{"compound": "monoclinic Ta2W4Mo intermetallic", "space_group": "Cm", "method": "HSE06 hybrid DFT", "DOS within ~0.2 eV of EF [states/eV per atom]": 0.321}